Computed values

bixbyite-phase Y2O3 (111) surface after fluorination (3.1 × 10¹⁴ bridging F atoms/cm²), surface Y atom (bonded to 4 O and 2 F, and to Cl of the adsorbate; 0.9 Å below the adsorbate-free surface's top heavy atom) beside reacted SiMe3Cl (split into C3H9Si (on O) and Cl (on Y)), surface coverage 0.52 nm⁻² / HSE06 ΔSCF on r²SCAN+rVV10 geometries (remark: its lab check passed, but had no case like this; its calibration, in a metal, may not carry over; other products may be lower; less sure for a transition metal in a compound) / binding energy Eb of the yttrium 3d5/2 level with respect to the vacuum level of the surface without adsorbates (calibrated to one measured line): 161.76 eV